Within r2SCAN+rVV10, ZnYKTe3 (space group Cmcm, #63) is found to have an atomic volume of 32 Å^3/atom.
Within r2SCAN meta-GGA, AlMg11GdSi11O36 (space group Pm, #6) is found to have a formation energy of -2.9 eV atom⁻¹.
ScB3C3 (space group P-62m) was studied in HSE06 hybrid DFT, where its calculated VBM–CBM gap equals 1.0 eV.
Zr5N6 (space group C2/m) was studied in r2SCAN meta-GGA, where its atomic volume equals 13 Å^3/atom.
Ti2Ir2SnS (space group I-42d) was studied in r2SCAN meta-GGA, where its calculated density equals 9.79 g/cm³, its energy relative to competing phases equals 258 meV/atom and its cohesive energy per atom equals 5.72 eV atom⁻¹.
Within HSE06 hybrid DFT, CaFe4(AsO4)2(SO4)4 (space group P1) is found to have a calculated smallest direct gap of 3.53 eV and a calculated band gap with SOC of 3.50 eV.
Within r2SCAN meta-GGA, the (20-1) facet of Ni2ThY2 (space group C2/m, #12) (no spin) is found to have a work function of 2.8 eV.
Within r2SCAN meta-GGA, WTiN2 (space group Imm2, #44) is found to have a formation energy of -1.2 eV atom⁻¹.
The (111) facet of Al3La (space group Cmcm, #63) was studied in r2SCAN meta-GGA, where its surface energy σ equals 1.1 J/m².
W2Tl2O7 (space group P2_1/c, #14) was studied in r2SCAN meta-GGA (remark: without LO-TO splitting), where its ω_max(Γ) equals 908 cm^-1.
MgLi2Br4 (space group Cmmm, #65) was studied in r2SCAN+rVV10, where its formation energy equals -1.7 eV atom⁻¹.
ordered ZnSe0.125S0.875 (space group P3m1, #156) was studied in r2SCAN+rVV10, where its calculated VBM–CBM gap equals 2.2 eV.
Within r2SCAN meta-GGA, the (11-23) facet of OsWNb3 (space group R-3m, #166) is found to have a surface energy σ of 3.1 J/m².
Within r2SCAN meta-GGA, the (110) facet of Nb2Hg2O7 (space group Fd-3m, #227) is found to have a surface energy σ of 1.6 J/m².
Within r2SCAN meta-GGA, a neutral missing Cu atom (VCu) in WCu3KS4 (space group P2_1, #4) (Cu-rich) is found to have a formation energy E_f of 1.0 eV.
Be2Si3C4 (space group P-42m) was studied in HSE06 hybrid DFT, where its atomic volume equals 9 Å^3/atom.
Ca3Sc2Si3O12 (space group Ia-3d) was studied in an estimate of Ce³⁺'s light (r2SCAN+U ΔSCF and a learned potential's force constants, scaled to measurement), where its est. Ce(III) 5d-to-4f transition energy in emission equals 2.37 eV.
Fe5B2As (space group I4/mcm, #140) was studied in r2SCAN meta-GGA (remark: the magnetic order is undecided), where its net magnetic moment μ equals 0.0 μB/atom.
Within r2SCAN+rVV10, Pd29Se4 (space group P-42m, #111) (remark: the magnetic order is undecided) is found to have a largest site-resolved magnetic moment of 0.46 μ_B, a μ0M of 0.16 T, a magnitude of the spin polarisation P at the Fermi energy of 56 % and an energy of the lowest non-ferromagnetic order relative to the ferromagnetic state of 0.0 meV per magnetic atom.
Within HSE06 hybrid DFT, Na2MoO2F4·H2O (space group P2_12_12_1, #19) is found to have a calculated VBM–CBM gap of 5.3 eV.
Fe15O16 (space group P-1, #2) was studied in r2SCAN+U+rVV10, where its rigidity modulus equals 56 GPa and its E equals 149 GPa.
NaBa2SrCdAsS3 (space group R3m) was studied in r2SCAN meta-GGA, where its net magnetic moment μ equals 0.0 μB/atom.
PtBr2F2 (space group P2_1/c, #14) was studied in rev-vdW-DF2, where its net magnetic moment μ equals 0.0 μB/atom.
The (20-21) facet of ZnAg3 (space group P6_3/mmc, #194) was studied in r2SCAN meta-GGA, where its work function equals 4.3 eV.
Within r2SCAN meta-GGA, the H interstitial (H_i) in ZrCr4N5 (space group C2/m, #12) is found to have a binding energy of an extra hydrogen atom to the host lattice of -2.22 eV, a lattice volume expansion due to a single hydrogen interstitial of 5.6 Å3 and a Δμ_tot of the cell upon incorporation of a single H atom of 0.19 μ_B.
Within HSE06 hybrid DFT, FeMg3GeO6 (space group C2, #5) is found to have a calculated VBM–CBM gap of 3.0 eV.
Y6Al2O (space group Fm-3m) was studied in r2SCAN meta-GGA, where its calculated density equals 4.57 g/cm³, its energy relative to competing phases equals 77 meV/atom, its cohesive energy per atom equals 4.72 eV atom⁻¹ and its total density of states (TDOS) at EF equals 0.67 per eV per atom.
HfC2N4 (space group P4_2/mnm, #136) was studied in r2SCAN meta-GGA, where its atomic volume equals 17 Å^3/atom.
Within r2SCAN meta-GGA, Na2Ca4O10 (space group P2_1/c, #14) is found to have a net magnetic moment μ of 0.0 μB/atom.
Re2Ag6O8TeSe (space group P2_1, #4) was studied in HSE06 hybrid DFT, where its calculated VBM–CBM gap equals 1.9 eV.
Al5Ru2Ba (space group C2/m, #12) was studied in r2SCANh, where its calculated VBM–CBM gap equals 0.0 eV.
In experiments on CaCl2 (Pnnm), the formation enthalpy is -190 kcal/mol. Within r2SCAN meta-GGA, CaCl2 (space group Pa-3) is found to have a formation energy of -2.7 eV atom⁻¹.